Q: What does rSCAN give for Au on the Nb site in MAX-phase niobium gallium carbide (25% Au-doped)?
A: The density of states within about 0.4 eV of the Fermi level is 0.426 states/eV per atom.

Task: estimate the r²SCAN result for Ti on the Sc site in tetragonal ScPt2Si2 in P4/nmm, no. 129 (on 1 of 8 sublattice sites).
Answer: density of states within about 0.4 eV of the Fermi level 0.407 states/eV per atom

Task: estimate the r²SCAN result for a neutral vacancy on the vanadium sublattice in cubic V3Mo5 in Im-3m, no. 229 (supercell size: 32 atoms).
Answer: density of states within about 0.4 eV of the Fermi level 0.733 states/eV per atom

Task: estimate the PBEsol result for tetragonal CaAu2Ge2 in I4/mmm, no. 139.
Answer: density of states within about 0.4 eV of the Fermi level 0.315 states/eV per atom

Task: estimate the r2SCAN+rVV10 result for monoclinic Ti2Ni3 in C2/m, no. 12.
Answer: density of states within about 0.4 eV of the Fermi level 0.797 states/eV per atom

Q: What does HSE06 give for orthorhombic PdCu2Se4 in Imma, no. 74?
A: The density of states within about 0.4 eV of the Fermi level is 0.451 states/eV per atom.

Q: What does rMS-RPBEl give for Mo on the vanadium site (site 1 of 2) in rhombohedral TiTaV2O6 in R3, no. 146 (on 1 of 8 sublattice sites) (remark: doubtful: the average over energy may be far from the value at the Fermi level itself, and can even change the other way)?
A: The density of states within about 0.4 eV of the Fermi level is 0.304 states/eV per atom.

Q: What does PBEsol give for Pb on the Al site in G-phase MnAl12 (on 1 of 24 sublattice sites)?
A: The density of states within about 0.4 eV of the Fermi level is 0.327 states/eV per atom.

Q: What does PBEsol give for a neutral Sn self-interstitial in monoclinic HfSnS2Se2 in C2, no. 5 (supercell size: 24 atoms)?
A: The density of states within about 0.4 eV of the Fermi level is 0.208 states/eV per atom.

Task: estimate the PBEsol result for Br on the B site in orthorhombic nickel monoboride (NiB) in Cmcm, no. 63 (on 1 of 12 sublattice sites).
Answer: density of states within about 0.4 eV of the Fermi level 0.405 states/eV per atom

Task: estimate the r2SCAN+D3(BJ) result for monoclinic PdAgBr6 in C2/m, no. 12.
Answer: density of states within about 0.4 eV of the Fermi level 0.403 states/eV per atom

Q: What does PBEsol give for Au on the Ir site in rhombohedral Y2IrNi3 in R-3m, no. 166 (on 1 of 4 sublattice sites)?
A: The density of states within about 0.4 eV of the Fermi level is 0.780 states/eV per atom.

Q: What does HSE06 give for Cl on the O site in cubic Zr3Al2O in P4132, no. 213 (on 1 of 4 sublattice sites)?
A: The density of states within about 0.4 eV of the Fermi level is 0.306 states/eV per atom.

Task: estimate the r²SCAN result for a neutral vacancy on the As sublattice in trigonal CaLaPd2As2 in P-3m1, no. 164 (supercell size: 24 atoms) (remark: doubtful).
Answer: density of states within about 0.4 eV of the Fermi level 0.310 states/eV per atom

Task: estimate the N12 result for the neutral O interstitial in cubic Nb15In in Pm-3m, no. 221 (supercell size: 32 atoms).
Answer: density of states within about 0.4 eV of the Fermi level 1.052 states/eV per atom

Task: estimate the LDA result for a neutral vacancy on the Hg sublattice in trigonal HgP2 in P-3m1, no. 164 (supercell size: 27 atoms).
Answer: density of states within about 0.4 eV of the Fermi level 0.052 states/eV per atom